Task: estimate the PBE0-1/3 result for the actinium indium selenide AcInSe$_{2}$ [R$\bar{3}$m, no. 166].
Answer: computed lowest direct band-gap energy E$_{dir}$ 2.919 eV

Q: What does GAM give for SnSiO4 [I-4]?
A: The computed lowest direct band-gap energy E$_{dir}$ is 3.348 eV.